DFT results

With r2SCAN meta-GGA, we obtain for an O atom (bonded to 2 Ga and 1 Zn; 3.92 Å from the defect) at interstitial H (charge -1; as a hydroxyl; nearest metals Ga at 2.2 Å, Zn at 2.4 Å, Ga at 2.4 Å, In at 2.9 Å and Ga at 3.0 Å) in amorphous InGaZnO4 (remark: not checked against measurements; a learned potential made the glass; metals trap two of the electrons, and in HSE06 such forms are almost never as stable as charge +1; includes a lasting rearrangement of the glass; without the cell's charged background, about 0.2 eV higher per unit of positive charge; with the core hole its sign may differ) an initial-state O 1s binding-energy shift (relative to its element's mean in the defect-free film) of -0.18 eV and an initial-state O 1s binding-energy shift (relative to the same atom without the defect) of -0.16 eV.